Calculated properties

## ligand-exchange intermediate for RuCl2(CO)3(g) + Al(CH3)3(g) → Ru(CH3)Cl(CO)3(g) + Al(CH3)2Cl(g), in the singlet state, with the new bonds and those yet to be cleaved
ωB97X-D3(BJ) results
r(Ru–Cl) of the scissile bond: 2.47 Å
Mayer bond index of the Ru-Cl bond that the reaction cleaves: 0.53
r(Al–C) of the scissile bond: 2.24 Å
Mayer bond index of the Al-C bond that the reaction cleaves: 0.41
distance between the Ru and C atoms that become bonded in the reaction: 2.23 Å
Ru-C Mayer bond order (bond formed by the reaction): 0.67